{"compound": "Ca2PtGa2", "space_group": "C2/m", "method": "DFT-r2SCAN", "plasma frequency [eV]": 3.20, "Fermi-surface rms average of vF [×10⁵ m/s]": 4.15, "resistivity–mean free path product (ρλ) [×10⁻¹⁶ Ω m²]": 22.3, "lowest plasma frequency ωp [eV]": 1.95, "largest intraband plasma frequency [eV]": 3.92, "product of resistivity and electron mean free path along the most favourable axis [×10⁻¹⁶ Ω m²]": 15.3}
{"compound": "tetragonal VNi2Cu", "space_group": "P4/mmm", "method": "DFT-r2SCAN", "plasma frequency [eV]": 5.16, "Fermi-surface rms average of vF [×10⁵ m/s]": 3.48, "resistivity–mean free path product (ρλ) [×10⁻¹⁶ Ω m²]": 7.10, "lowest plasma frequency ωp [eV]": 4.83, "largest intraband plasma frequency [eV]": 5.31, "product of resistivity and electron mean free path along the most favourable axis [×10⁻¹⁶ Ω m²]": 6.45}
{"compound": "monoclinic BaRu2O8", "space_group": "C2/m", "method": "DFT-r2SCAN", "plasma frequency [eV]": 0.83, "Fermi-surface rms average of vF [×10⁵ m/s]": 0.92, "resistivity–mean free path product (ρλ) [×10⁻¹⁶ Ω m²]": 71.8, "lowest plasma frequency ωp [eV]": 0.48, "largest intraband plasma frequency [eV]": 1.07, "product of resistivity and electron mean free path along the most favourable axis [×10⁻¹⁶ Ω m²]": 45.3}
{"compound": "monoclinic Ca3RuO6", "space_group": "P21/c", "method": "DFT-r2SCAN", "plasma frequency [eV]": 0.74, "Fermi-surface rms average of vF [×10⁵ m/s]": 0.85, "resistivity–mean free path product (ρλ) [×10⁻¹⁶ Ω m²]": 84.0, "lowest plasma frequency ωp [eV]": 0.73, "largest intraband plasma frequency [eV]": 0.76, "product of resistivity and electron mean free path along the most favourable axis [×10⁻¹⁶ Ω m²]": 80.9}
{"compound": "rhombohedral Tl2Mo9S11", "space_group": "R-3", "method": "DFT-r2SCAN", "plasma frequency [eV]": 0.82, "Fermi-surface rms average of vF [×10⁵ m/s]": 1.22, "resistivity–mean free path product (ρλ) [×10⁻¹⁶ Ω m²]": 98.5, "lowest plasma frequency ωp [eV]": 0.51, "largest intraband plasma frequency [eV]": 0.93, "product of resistivity and electron mean free path along the most favourable axis [×10⁻¹⁶ Ω m²]": 77.5}
{"compound": "WNiRh2", "space_group": "I4/mmm", "method": "DFT-r2SCAN", "plasma frequency [eV]": 4.81, "Fermi-surface rms average of vF [×10⁵ m/s]": 3.79, "resistivity–mean free path product (ρλ) [×10⁻¹⁶ Ω m²]": 9.41, "lowest plasma frequency ωp [eV]": 4.59, "largest intraband plasma frequency [eV]": 5.23, "product of resistivity and electron mean free path along the most favourable axis [×10⁻¹⁶ Ω m²]": 7.15}
{"compound": "orthorhombic La2Ni3Ga2", "space_group": "Cmcm", "method": "DFT-r2SCAN", "plasma frequency [eV]": 3.00, "Fermi-surface rms average of vF [×10⁵ m/s]": 3.20, "resistivity–mean free path product (ρλ) [×10⁻¹⁶ Ω m²]": 18.6, "lowest plasma frequency ωp [eV]": 2.79, "largest intraband plasma frequency [eV]": 3.32, "product of resistivity and electron mean free path along the most favourable axis [×10⁻¹⁶ Ω m²]": 14.1}
{"compound": "triclinic Cs3Mo6O2(PO4)2(P2O7)4", "space_group": "P-1", "method": "r2SCAN+U", "plasma frequency [eV]": 0.59, "Fermi-surface rms average of vF [×10⁵ m/s]": 1.79, "resistivity–mean free path product (ρλ) [×10⁻¹⁶ Ω m²]": 254, "lowest plasma frequency ωp [eV]": 0.06, "largest intraband plasma frequency [eV]": 1.02, "product of resistivity and electron mean free path along the most favourable axis [×10⁻¹⁶ Ω m²]": 85.3}
{"compound": "orthorhombic Ca3Rh8B6", "space_group": "Fmmm", "method": "DFT-r2SCAN", "plasma frequency [eV]": 3.32, "Fermi-surface rms average of vF [×10⁵ m/s]": 4.60, "resistivity–mean free path product (ρλ) [×10⁻¹⁶ Ω m²]": 21.7, "lowest plasma frequency ωp [eV]": 3.19, "largest intraband plasma frequency [eV]": 3.55, "product of resistivity and electron mean free path along the most favourable axis [×10⁻¹⁶ Ω m²]": 19.7}
{"compound": "shandite-type Co3In2S2", "method": "DFT-r2SCAN", "plasma frequency [eV]": 0.57, "Fermi-surface rms average of vF [×10⁵ m/s]": 1.96, "resistivity–mean free path product (ρλ) [×10⁻¹⁶ Ω m²]": 384, "lowest plasma frequency ωp [eV]": 0.55, "largest intraband plasma frequency [eV]": 0.62, "product of resistivity and electron mean free path along the most favourable axis [×10⁻¹⁶ Ω m²]": 355}
{"compound": "orthorhombic BaCoSb2", "space_group": "Cmcm", "method": "r2SCAN+rVV10", "plasma frequency [eV]": 2.14, "Fermi-surface rms average of vF [×10⁵ m/s]": 3.08, "resistivity–mean free path product (ρλ) [×10⁻¹⁶ Ω m²]": 36.4, "lowest plasma frequency ωp [eV]": 1.99, "largest intraband plasma frequency [eV]": 2.27, "product of resistivity and electron mean free path along the most favourable axis [×10⁻¹⁶ Ω m²]": 34.2}
{"compound": "La2CoNi", "space_group": "P21/m", "method": "DFT-r2SCAN", "plasma frequency [eV]": 2.18, "Fermi-surface rms average of vF [×10⁵ m/s]": 2.43, "resistivity–mean free path product (ρλ) [×10⁻¹⁶ Ω m²]": 27.1, "lowest plasma frequency ωp [eV]": 1.19, "largest intraband plasma frequency [eV]": 3.04, "product of resistivity and electron mean free path along the most favourable axis [×10⁻¹⁶ Ω m²]": 14.5}
{"compound": "tetragonal Y4Pd15Sb", "space_group": "P4/mmm", "method": "DFT-r2SCAN", "plasma frequency [eV]": 3.38, "Fermi-surface rms average of vF [×10⁵ m/s]": 5.74, "resistivity–mean free path product (ρλ) [×10⁻¹⁶ Ω m²]": 26.4, "lowest plasma frequency ωp [eV]": 2.95, "largest intraband plasma frequency [eV]": 3.58, "product of resistivity and electron mean free path along the most favourable axis [×10⁻¹⁶ Ω m²]": 23.4}
{"compound": "tetragonal Ni9CuSn2", "space_group": "P4/mmm", "method": "DFT-r2SCAN", "plasma frequency [eV]": 3.46, "Fermi-surface rms average of vF [×10⁵ m/s]": 2.53, "resistivity–mean free path product (ρλ) [×10⁻¹⁶ Ω m²]": 13.0, "lowest plasma frequency ωp [eV]": 3.17, "largest intraband plasma frequency [eV]": 3.60, "product of resistivity and electron mean free path along the most favourable axis [×10⁻¹⁶ Ω m²]": 11.9}
{"compound": "tetragonal Mg4PdGa3", "space_group": "P4/mmm", "method": "DFT-r2SCAN", "plasma frequency [eV]": 7.45, "Fermi-surface rms average of vF [×10⁵ m/s]": 10.6, "resistivity–mean free path product (ρλ) [×10⁻¹⁶ Ω m²]": 10.0, "lowest plasma frequency ωp [eV]": 7.39, "largest intraband plasma frequency [eV]": 7.48, "product of resistivity and electron mean free path along the most favourable axis [×10⁻¹⁶ Ω m²]": 9.86}
{"compound": "hexagonal Ti6Ga2Al", "space_group": "P-62m", "method": "DFT-r2SCAN", "plasma frequency [eV]": 2.35, "Fermi-surface rms average of vF [×10⁵ m/s]": 2.12, "resistivity–mean free path product (ρλ) [×10⁻¹⁶ Ω m²]": 20.0, "lowest plasma frequency ωp [eV]": 1.47, "largest intraband plasma frequency [eV]": 3.50, "product of resistivity and electron mean free path along the most favourable axis [×10⁻¹⁶ Ω m²]": 9.69}
{"compound": "tetragonal Ca2RuIr3Ga4", "space_group": "P-4m2", "method": "DFT-r2SCAN", "plasma frequency [eV]": 3.64, "Fermi-surface rms average of vF [×10⁵ m/s]": 4.52, "resistivity–mean free path product (ρλ) [×10⁻¹⁶ Ω m²]": 17.4, "lowest plasma frequency ωp [eV]": 1.97, "largest intraband plasma frequency [eV]": 4.24, "product of resistivity and electron mean free path along the most favourable axis [×10⁻¹⁶ Ω m²]": 12.9}
{"compound": "orthorhombic SrCuPu2N4", "space_group": "Cmcm", "method": "DFT-r2SCAN", "plasma frequency [eV]": 1.28, "Fermi-surface rms average of vF [×10⁵ m/s]": 1.38, "resistivity–mean free path product (ρλ) [×10⁻¹⁶ Ω m²]": 46.1, "lowest plasma frequency ωp [eV]": 1.14, "largest intraband plasma frequency [eV]": 1.38, "product of resistivity and electron mean free path along the most favourable axis [×10⁻¹⁶ Ω m²]": 39.0}
{"compound": "monoclinic HfZr2Ni2Pt2As4", "space_group": "Pm", "method": "DFT-r2SCAN", "plasma frequency [eV]": 1.14, "Fermi-surface rms average of vF [×10⁵ m/s]": 1.78, "resistivity–mean free path product (ρλ) [×10⁻¹⁶ Ω m²]": 70.7, "lowest plasma frequency ωp [eV]": 0.76, "largest intraband plasma frequency [eV]": 1.34, "product of resistivity and electron mean free path along the most favourable axis [×10⁻¹⁶ Ω m²]": 53.2}
{"compound": "CuZn7", "space_group": "P-6m2", "method": "DFT-r2SCAN", "plasma frequency [eV]": 7.76, "Fermi-surface rms average of vF [×10⁵ m/s]": 14.0, "resistivity–mean free path product (ρλ) [×10⁻¹⁶ Ω m²]": 11.9, "lowest plasma frequency ωp [eV]": 7.69, "largest intraband plasma frequency [eV]": 7.88, "product of resistivity and electron mean free path along the most favourable axis [×10⁻¹⁶ Ω m²]": 11.6}
{"compound": "LaZn3Ge", "space_group": "Cmcm", "method": "DFT-r2SCAN", "plasma frequency [eV]": 4.55, "Fermi-surface rms average of vF [×10⁵ m/s]": 7.23, "resistivity–mean free path product (ρλ) [×10⁻¹⁶ Ω m²]": 17.7, "lowest plasma frequency ωp [eV]": 4.21, "largest intraband plasma frequency [eV]": 4.73, "product of resistivity and electron mean free path along the most favourable axis [×10⁻¹⁶ Ω m²]": 15.6}
{"compound": "tetragonal Cr2MnGeN", "space_group": "I4/mcm", "method": "DFT-r2SCAN", "plasma frequency [eV]": 3.92, "Fermi-surface rms average of vF [×10⁵ m/s]": 3.64, "resistivity–mean free path product (ρλ) [×10⁻¹⁶ Ω m²]": 12.6, "lowest plasma frequency ωp [eV]": 3.43, "largest intraband plasma frequency [eV]": 4.74, "product of resistivity and electron mean free path along the most favourable axis [×10⁻¹⁶ Ω m²]": 9.25}
{"compound": "tetragonal Ni15Cu4Zn", "space_group": "P4/mmm", "method": "DFT-r2SCAN", "plasma frequency [eV]": 5.30, "Fermi-surface rms average of vF [×10⁵ m/s]": 3.82, "resistivity–mean free path product (ρλ) [×10⁻¹⁶ Ω m²]": 8.18, "lowest plasma frequency ωp [eV]": 5.11, "largest intraband plasma frequency [eV]": 5.39, "product of resistivity and electron mean free path along the most favourable axis [×10⁻¹⁶ Ω m²]": 7.83}
{"compound": "orthorhombic PtTe5", "space_group": "Cmmm", "method": "r2SCAN+rVV10", "plasma frequency [eV]": 5.95, "Fermi-surface rms average of vF [×10⁵ m/s]": 13.6, "resistivity–mean free path product (ρλ) [×10⁻¹⁶ Ω m²]": 19.0, "lowest plasma frequency ωp [eV]": 0.91, "largest intraband plasma frequency [eV]": 10.21, "product of resistivity and electron mean free path along the most favourable axis [×10⁻¹⁶ Ω m²]": 6.46}